Computed values

* the gas-phase dissociative ionization e⁻ + GeCl(NH2) → Ge(NH2) + Cl⁺ + 2 e⁻: ωB97M-V//ωB97X-D3(BJ) (remark: not checked against measurements) thermodynamic threshold energy at 0 K 17.18 eV
* tetragonal (P4mm) PbTiO3(001) sandwiched between SrO-terminated SrRuO3(001) electrodes under short-circuit conditions, 17 cation planes thick, ending in TiO2, cubic perovskite SrRuO3 strained to fit the film, abrupt single-domain model, with Al in place of all the outermost cations at its top interface, polarized toward the top interface, planes counted from the interface that the polarization points away from: r2SCAN+rVV10 (remark: not checked against measurements) mean QTAIM charge of the cations in cation plane 7 2.30 e, mean QTAIM charge of the cations in cation plane 8 1.43 e, mean QTAIM charge of the cations in cation plane 9 2.30 e, mean QTAIM charge of the cations in cation plane 10 1.43 e, mean QTAIM charge of the cations in cation plane 11 2.30 e, mean QTAIM charge of the cations in cation plane 12 1.43 e
* low-cristobalite SiO2 (101) facet terminated by single silanols at 4.9/nm², N atom (in C6H17N3Sn; bonded to 2 C and Sn; accepting an H bond from O; one of 3 alike) of the adsorbed product of the step O-Sn(NMe2)3* + H → O-Sn(NMe2)2(NMeCH2)* + H2 (earlier: Sn(NMe2)4 binds at O-H and loses NMe2 as HNMe2), adsorbate coverage of 0.61 per nm²: r2SCAN on r2SCAN+rVV10 geometries (remark: the product may have lower forms) ground-state Bader charge of N -1.24 e, initial-state ΔBE(N 1s) range across like atoms (max − min) 0.17 eV
* isolated system of one neutral potassium atom and one neutral lutetium atom, for the lowest-energy unrestricted determinant found: scalar-relativistic r2SCAN (remark: spin-contaminated, so the true ground state's may differ) net number of unpaired electrons at 1.1 Å 0.00, net number of unpaired electrons at 1.2 Å 0.00, net number of unpaired electrons at 1.3 Å 0.00, net number of unpaired electrons at 1.4 Å 0.00